Calculated properties

We ran optB88-vdW//r2SCAN+rVV10 on the reaction MoO2Cl2 → MoO2Cl* + Cl* at a full inhibitor layer of (dimethylamino)trimethylsilane (bound by SiMe3(NMe2) + H* → SiC3H9* + C2H7N; 3.1 per nm²) on hydroxylated monoclinic HfO2(-111), with 2.3 terminal OH and 2.3 bridging OH per nm² (1.31 nm² cell) (remark: not checked against measurements; in the adsorbed product the ligand only bridges to the surface) and found that its energy change of reaction from isolated reactants to adsorbed products is -0.40 eV.
We ran HSE06-D3(BJ)//r2SCAN+rVV10 on the reaction O-H* + Cu(dmap)2 → O-Cu(dmap)* + Hdmap (Cu(dmap)2 = bis(1-dimethylamino-2-propoxo)copper) on methylated amorphous SiO2 with 2.8 Si-CH3/nm² and 1.4 OH/nm² (model of SiOCH) (1.45 nm² of surface per supercell) (remark: not checked against measurements; one patch of a glass that a learned potential made; the slab may have a lower form) and found that its energy change of reaction from isolated reactants to adsorbed products is -1.23 eV, its ΔE, separated reactants → separated products is -0.18 eV and its reaction energy for desorption of the gaseous product is 1.05 eV.
We ran rev-vdW-DF2//r2SCAN+rVV10 on the reaction [C6H6N]* + Si2Cl6 → Cl* + [C6H6N]Si(SiCl3)Cl2 at a full inhibitor layer of aniline (bound by aniline → C6H6N* + ½ H2; 4.5 per nm²) on pristine (100) surface of TiN (1.78 nm² of surface per supercell) (remark: not checked against measurements; its electronic state is in doubt; other bonds change too) and found that its energy change of reaction from isolated reactants to adsorbed products is -0.56 eV.